We ran hybrid DFT (HSE06) on CdRb₂CsF₅ (space group Immm) and found that its d_max from Rb to its first coordination shell is 2.948 Å.